DFT results

HfSn2S4Se2 (Cm), -2.4% biaxial strain in the (001) plane
functional: r2SCAN+D3(BJ)
remark: without LO-TO splitting
top zone-centre optical mode: 345 cm⁻¹

CuGaPPd₄ (P4/mmm, no. 123)
functional: DFT-PBEsol
remark: without LO-TO splitting
top zone-centre optical mode: 327 cm⁻¹

Ca₂GeSe₄Sn (P2/m, no. 10), (001) plane strained biaxially by -2.25%
functional: DFT (r2SCAN)
remark: without LO-TO splitting
top zone-centre optical mode: 228 cm⁻¹

CGe₃ (P-3m1, no. 164)
functional: hybrid DFT (HSE06)
remark: without LO-TO splitting
top zone-centre optical mode: 664 cm⁻¹

SnGeSi6 (Pmm2), +1.5% shear strain between [010] and [001]
functional: SevenNet-0 (machine-learned potential)
remark: without LO-TO splitting
top zone-centre optical mode: 420 cm⁻¹

In6GaAs3Sb4 (Cm), at 1 GPa
functional: DFT (r2SCAN)
remark: without LO-TO splitting
top zone-centre optical mode: 235 cm⁻¹

CoN (F-43m), at 12 GPa
functional: MACE-MPA-0 (machine-learned potential)
remark: without LO-TO splitting
top zone-centre optical mode: 333 cm⁻¹

AuO₄Sb (I-4, no. 82)
functional: DFT (r2SCAN)
remark: without LO-TO splitting
top zone-centre optical mode: 746 cm⁻¹

solid hydrogen peroxide (HO), under 2 GPa pressure
functional: vdW-DF-cx
remark: without LO-TO splitting
top zone-centre optical mode: 2762 cm⁻¹

Al₄GaInPd₄ (C2/m, no. 12), under 9 GPa pressure
functional: DFT (r2SCAN)
remark: without LO-TO splitting
top zone-centre optical mode: 370 cm⁻¹

FeSeS (Pmn21), +0.75% shear strain between [010] and [001]
functional: DFT-PBEsol
remark: without LO-TO splitting
top zone-centre optical mode: 426 cm⁻¹

Al₃AsBP₃ (Pm, no. 6)
functional: DFT-PBEsol
remark: without LO-TO splitting
top zone-centre optical mode: 622 cm⁻¹

Al₂HfN₄Zn (I-42m, no. 121)
functional: PET-MAD-S 1.6 (machine-learned potential)
remark: without LO-TO splitting
top zone-centre optical mode: 743 cm⁻¹

HI₂K (I4/mcm, no. 140), (001)-plane biaxial strain: +3%, cell clamped out of plane
functional: DFT-PBEsol
remark: without LO-TO splitting
top zone-centre optical mode: 855 cm⁻¹

In2AlGa3As6 (P1), on the lattice of In2AlGa3P6
functional: DFT (r2SCAN)
remark: without LO-TO splitting
top zone-centre optical mode: 413 cm⁻¹

MgY2Se4 (R-3m)
functional: rVV10
remark: without LO-TO splitting
top zone-centre optical mode: 261 cm⁻¹

CuSbZn (Cmcm, no. 63), cell parameters taken from CuZnBi
functional: r2SCAN+rVV10
remark: without LO-TO splitting
top zone-centre optical mode: 232 cm⁻¹

In5GaP2Bi4 (C2), on the lattice of In5GaAs2Bi4
functional: PET-OMat-S (machine-learned potential)
remark: without LO-TO splitting
top zone-centre optical mode: 266 cm⁻¹

La₂OTe₂ (Ibam, no. 72)
functional: MACE-MPA-0 (machine-learned potential)
remark: without LO-TO splitting
top zone-centre optical mode: 339 cm⁻¹

O₆ScSn₂Ta (Amm2, no. 38)
functional: PET-OMAD-S (machine-learned potential)
remark: without LO-TO splitting
top zone-centre optical mode: 730 cm⁻¹

As₂BaHfO₈ (C2/m, no. 12), under 16 GPa pressure
functional: DFT-PBEsol
remark: without LO-TO splitting
top zone-centre optical mode: 940 cm⁻¹

BePbS₄Zn₂ (P3m1, no. 156)
functional: DFT (r2SCAN)
remark: without LO-TO splitting
top zone-centre optical mode: 519 cm⁻¹

C₄GeMoW₂ (P3m1, no. 156), (11-20) plane strained biaxially by -0.5%
functional: PET-OMat-S (machine-learned potential)
remark: without LO-TO splitting
top zone-centre optical mode: 718 cm⁻¹

Zn2Cd2OTe3 (C2)
functional: DFT (r2SCAN)
remark: without LO-TO splitting
top zone-centre optical mode: 446 cm⁻¹